Computed values

Crystal & Symmetry & Functional & net magnetization [Bohr magnetons per atom] \\
\hline
Cs2EuV4O12 & P4/mmm & r2SCAN & 0.4 \\
Ag3SnF8 & C222 & r2SCAN & 0.1 \\
FeNiRh & Imm2 & r2SCAN & 1.6 \\
Sc3Co2In4 & P-6 & r2SCAN & 0.1 \\
NaPaPuS4 & Imma & r2SCAN+rVV10 & 0.9 \\
CrFeNi6 & P4/mmm & r2SCAN & 1.2 \\
Sc2FePd9 & P4/mmm & r2SCAN & 0.4 \\
YFeC2 & Cc & r2SCAN & 0.0 \\
Ni8Ge & I4/mmm & r2SCAN & 0.5 \\
Li4Ti3V3Sb2O16 & P1 & r2SCAN+U & 0.0 \\
Bi2FeGaO6 & P2_1/c & r2SCAN+U & 0.0 \\
Sc7Mg2Co2 & Imm2 & r2SCAN & 0.0 \\